compound; case; theory; remark; result
otherwise hydrogen-covered silicon (001)-(2×1) surface with SB steps in the nonrebonded configuration; reaction Si2H6(g) → SiH3* + SiH3* (dissociative adsorption) at two neighbouring atoms of a step's edge (bare Si and bare Si), 4.73 nm² surface cell; transition-state theory on HSE06-D3(BJ)//r2SCAN+rVV10; "r2SCAN+rVV10 missed its lab check on barriers; a spin crossing wasn't calculated; its electronic state is in doubt"; "log10 of the reaction rate per free site in s⁻¹ from the gas at 1 Torr and 400 °C 0.5; log10 of the reaction rate per free site in s⁻¹ from the gas at 1 Torr and 600 °C 0.8; log10 of the reaction rate per free site in s⁻¹ from the gas at 1 Torr and 800 °C 1.1; log10 of the reaction rate per free site in s⁻¹ from the gas at 1 Torr and 1000 °C 1.3; log10 k (s⁻¹) for barrier crossing from the adsorbed state, 400 °C 6.7; log10 k (s⁻¹) for barrier crossing from the adsorbed state, 600 °C 7.8"
α-quartz SiO2(0001) with 9.7 F per nm²; etch step (*O)2SiF2 + CH3F(g) → (*O)SiF3 + *OCH3 (CH3F breaking the Si-O back bond), 1.44 nm² cell; transition-state theory on HSE06-D3(BJ)//r2SCAN+rVV10 with a CCSD(T) cluster correction; r2SCAN+rVV10 missed its lab check on barriers; "log10 of the reaction rate per free site in s⁻¹ from the gas phase at 1 Torr and 25 °C -47.3; log10 of the reaction rate per free site in s⁻¹ from the gas phase at 1 Torr and 250 °C -26.4; log10 of the reaction rate per free site in s⁻¹ from the gas phase at 1 Torr and 600 °C -15.1; log₁₀ of the surface reaction rate constant k (s⁻¹) from the adsorbed state at 25 °C -39.7; log₁₀ of the surface reaction rate constant k (s⁻¹) from the adsorbed state at 250 °C -18.0"
otherwise H-terminated Si(001)-(2×1); reaction Si2H6(g) → Si2H5* + H* (dissociative adsorption) at the two atoms of one dimer (bare Ge and bare Ge), 2.36 nm² surface cell; transition-state theory on RPBE//r2SCAN+rVV10; r2SCAN+rVV10 missed its lab check on barriers; "log10 of the reaction rate per free site in s⁻¹ from the gas at 1 Torr and 400 °C -3.6; log10 of the reaction rate per free site in s⁻¹ from the gas at 1 Torr and 600 °C -2.3; log10 of the reaction rate per free site in s⁻¹ from the gas at 1 Torr and 800 °C -1.4; log10 of the reaction rate per free site in s⁻¹ from the gas at 1 Torr and 1000 °C -0.8"